1. SrZrO3 (perovskite, 8 f.u.) with Ta-for-Zr substitution (×2) and Sr vacancy (×1), lowest-energy configuration found, zero stress, space group P1: r2SCAN+rVV10 (remark: not checked against measurements) mean bond length of Sr 2.699 Å, shortest bond of Sr 2.500 Å, effective coordination number of Sr 8.8, largest displacement of Sr from its ideal site 0.17 Å, mean bond length of Zr 2.089 Å, shortest bond of Zr 2.036 Å
2. (Na, Ta) co-substituted perovskite SrTiO3 (1 Na on Sr sites and 1 Ta on Ti sites per 8 formula units), single stress-free SQS cell, Cm: r2SCAN+rVV10 (remark: not checked against measurements) mean bond length of Sr 2.723 Å, shortest bond of Sr 2.565 Å, effective coordination number of Sr 11.2, largest displacement of Sr from its ideal site 0.13 Å, mean bond length of Na 2.718 Å, shortest bond of Na 2.457 Å